Calculated properties

According to r²SCAN, MoN3TaW [R3, rhombohedral] (-0.75% uniaxial strain along [0001]) has a mean strain normal to the load axis of 0.202 %.
According to HSE06, Ag2AsF5O [Imm2, orthorhombic] (-2% biaxial strain in the (001) plane) has an onset of the high-absorption region (α ≥ 10/μm) of 7.363 eV, a R(589 nm) of 3.409 %, a n at 589 nm of 1.453, an extinction coefficient at 589 nm of 0.000, a n at 193 nm of 1.556 and an extinction coefficient at 193 nm of 0.071.
According to PBEsol, AlCo2Fe2 [R-3m, rhombohedral] has a bulk modulus B of 199 GPa.
At the MGGAC level, AgI6Ta [C2/m, monoclinic] (on the lattice of NaTaI6) shows a theoretical smallest direct gap of 0.683 eV.
According to HLE17, BaBr2HgO2Pb [Cm, monoclinic] (remark: doubtful) has a directionally averaged hole effective mass (harmonic mean) of 3.505 m0.
At the AM05 level, CrNb3 [P63/mmc, hexagonal] (remark: doubtful: it includes the strain energy of another functional's geometry) shows a structural energy difference relative to the C2/m form of 68.71 meV/atom.
At the SOGGA level, TaRuCoGa [P4/nmm] (remark: doubtful: it includes the strain energy of another functional's geometry) shows a ΔE relative to the F-43m configuration of -62.90 meV/atom.
According to PBEsol, O6ScSr2Ta [P4/mmm, tetragonal] (on the lattice of Ba2ScTaO6) has a lowest zone-center optical phonon frequency (negative if imaginary) of -101.9 cm^-1, an average high-frequency dielectric constant of 4.868 and a long-wavelength refractive index n_∞ averaged over polarisation directions of 2.206.